{"compound": "NaHSe", "space_group": "P2_1/m, No. 11", "method": "SevenNet-0+D3(BJ) (machine-learned potential)", "shear modulus (Hill average) [GPa]": 7.28, "Young's modulus (Hill average) [GPa]": 19.25, "Poisson's ratio (Hill average)": 0.323, "longitudinal speed of sound in a polycrystal [km/s]": 2.966, "transverse speed of sound in a polycrystal [km/s]": 1.517, "elastic Debye temperature [K]": 193.0}
{"compound": "Cs2GeI4", "space_group": "I4/mmm, No. 139", "method": "PET-OMAD-S (machine-learned potential)", "shear modulus (Hill average) [GPa]": 5.90, "Young's modulus (Hill average) [GPa]": 15.46, "elastic constant C11 [GPa]": 34.82, "elastic constant C12 [GPa]": 3.39, "elastic constant C13 [GPa]": 5.32, "elastic constant C33 [GPa]": 25.99}